First-principles data

LAK gives Ga<sub>3</sub>Al<sub>2</sub>SbN<sub>3</sub>As<sub>3</sub> in P31m (remark: doubtful: it includes the strain energy of another functional's geometry) a formation energy of -0.04 eV per atom.
HSE06+D3(BJ) gives C<sub>6</sub>H<sub>10</sub>N<sub>22</sub>O<sub>4</sub> in P-1 a calculated smallest direct gap of 4.173 eV.
r2SCAN gives Sr<sub>2</sub>RhCoSi<sub>2</sub> in P-4m2 ((001) plane strained biaxially by +1.2%) a volume of 24.3 Å³ per atom.
r2SCAN gives Nb<sub>5</sub>B<sub>6</sub> in Cmmm (+1.5% [010] uniaxial strain, lateral dimensions fixed) a density of states within about 0.4 eV of the Fermi level of 0.285 states/eV per atom, an energy relative to the unstrained cell of 3.970 meV/atom and a uniaxial stress, positive in tension of 7.835 GPa.
HSE06+D3(BJ) predicts that PtN<sub>2</sub>O<sub>2</sub> in R-3m (uniaxial [1-100] strain of -2.4%) has a calculated band gap of 3.29 eV.
PBEsol gives Ir<sub>3</sub>Mg<sub>4</sub> in R-3m (remark: without LO-TO splitting) a highest zone-center phonon frequency of 343 cm⁻¹.
vdW-DF3-opt1 predicts that Y<sub>3</sub>NiZn<sub>2</sub>Al<sub>3</sub> in P-62m (uniaxial [0001] strain of +1%) has a volume of 19.0 Å³ per atom.
PBEsol+D3 gives ordered ZnSe<sub>0.25</sub>S<sub>0.25</sub>Te<sub>0.5</sub> in Ama2 (remark: doubtful: it includes the strain energy of another functional's geometry) a formation energy of -0.42 eV per atom.
MS2 gives ordered Mg<sub>0.25</sub>Zn<sub>0.75</sub>S<sub>0.25</sub>Te<sub>0.75</sub> in Amm2 (+2% [100] uniaxial strain, lateral dimensions fixed) a calculated smallest direct gap of 0.790 eV.
PET-OMat-S (machine-learned potential) gives Ni<sub>3</sub>Cu<sub>2</sub>Zn<sub>3</sub> in Immm ((001) plane strained biaxially by -3%) an energy relative to the unstrained cell of 22.54 meV/atom and a mean in-plane stress, positive in tension of -10.63 GPa.
PBEsol predicts that TiW<sub>3</sub>Co<sub>8</sub> in P3m1 (with the lattice vectors of TiNb<sub>3</sub>Co<sub>8</sub>) has a density of states within about 0.4 eV of the Fermi level of 1.537 states/eV per atom, a spin polarisation near the Fermi level of -3.83 % and a largest spin moment on one atom of 0.455 μB.
r2SCAN predicts that ordered Cs<sub>0.5</sub>K<sub>0.5</sub>Te<sub>0.5</sub>Se<sub>0.5</sub> in P3m1 (uniaxial [11-20] strain of -1.2%) has a volume of 44.7 Å³ per atom.
HSE06 gives BaCu<sub>3</sub>O<sub>4</sub> in Cmmm (uniaxial [001] strain of +1.5%) (remark: doubtful) a net magnetic moment of 0.12 μB per atom.
PET-OMat-S (machine-learned potential) predicts that Mo2IrCo2Pt3 in Pmm2 has a bulk modulus of 244 GPa.
HSE06 predicts that UNi<sub>2</sub>Ge<sub>2</sub> in I4/mmm ((100) plane strained biaxially by +2%) has a net magnetic moment of 0.00 μB per atom.
HSE06 gives LiZrCoSi in F-43m (with the lattice vectors of LiZrIrSi) an elastic constant C44 of 61.21 GPa, a largest spin moment on one atom of 0.000 μB, a Poisson's ratio (Hill average) of 0.225, a longitudinal speed of sound in a polycrystal of 5.644 km/s, a transverse speed of sound in a polycrystal of 3.361 km/s and an elastic Debye temperature of 453.1 K.
LDA gives AlSe<sub>2</sub> in P6<sub>3</sub>/mmc (remark: doubtful: it includes the strain energy of another functional's geometry) an energy relative to the P1 structure of 147.8 meV/atom.
r2SCAN predicts that TiRh5Ni2 in I4/mmm (on the lattice of MnRh5Ni2) has a mean distance to the nearest neighbour of 2.583 Å and a mean distance from the Ti site to its 12 nearest neighbours of 2.679 Å.
PBEsol gives LiLu<sub>2</sub>OsO<sub>6</sub> in P2<sub>1</sub>/c a largest spin moment on one atom of 1.952 μB.
LDA gives B2 VRu (P = 4 GPa) a calculated band gap of 0.00 eV. Experiment gives VRu (CsCl type, Pm-3m) at ambient pressure a band gap of 0 eV (a metal, no gap).
r2SCAN+rVV10 predicts that Pb<sub>4</sub>ZnS<sub>4</sub>Se in R3m has a calculated band gap of 0.99 eV.
SG4 gives La8Sc2Sb2SeS3 in C2/m (on the lattice of La8Al2Sb2SeS3) a density of states within about 0.4 eV of the Fermi level of 1.237 states/eV per atom.
PBEsol+D3(BJ) predicts that PbHg<sub>3</sub>SeTe<sub>3</sub> in Pmm2 has a calculated smallest direct gap of 0.812 eV.
WC predicts that CaCuO<sub>2</sub> in P4/mmm has a formation energy of -1.83 eV per atom.
r2SCAN+D3(BJ) gives MgSnO3 in P4mm a density of 4.688 g/cm³, a mean distance to the nearest neighbour of 1.999 Å, a lattice constant a of 3.719 Å, a lattice constant c of 4.893 Å and a mean distance from the Sn site to its 5 nearest neighbours of 2.007 Å.
r2SCAN predicts that rhombohedral double perovskite Ba<sub>2</sub>BiTaO<sub>6</sub> has a volume of 15.8 Å³ per atom.
PBEsol gives Ta2W3Ti2 in R-3m a volume of 16.1 Å³ per atom.
SevenNet-0 (machine-learned potential) gives lead iron tantalate in P4/mmm ((110) plane strained biaxially by -1.2%) (remark: not the ground state) an energy relative to the unstrained cell of 2.920 meV/atom and a mean in-plane stress, positive in tension of -2.988 GPa.
PBEsol gives ordered Rb<sub>0.5</sub>K<sub>0.5</sub>CO in Cmcm (uniaxial [010] strain of -1.5%) a volume of 17.0 Å³ per atom.
MS-B86bl gives Ni<sub>3</sub>As<sub>2</sub>Te<sub>2</sub> in C2/m a calculated band gap of 0.00 eV.
r2SCAN gives AlYCu2 in Fm-3m a volume of 16.6 Å³ per atom.
HSE06 predicts that BaH4O2Br2 in C2/m (on the lattice of SrH4O2Br2) has a calculated band gap of 6.30 eV.